Simulation summary

Crystal	Space group	Theory	Remark	Magnon bandwidth from linear-response theory [meV]
LiYCu2O4	I4/mmm	r2SCAN linear response	above the gap, and may be far too high	609